r2SCAN predicts that tin-site lead in ZrCuSn (space group P-6m2) (1 in every 12 substituted) has a near-Fermi-level density of states (DOS, window half-width ≈ 0.4 eV) of 0.419 states/eV per atom.

TM gives P substituting for Se (site 1 of 2) in Pd3Se4 (space group R-3m) (1 in 16) a near-Fermi-level density of states (DOS, window half-width ≈ 0.4 eV) of 0.426 states/eV per atom.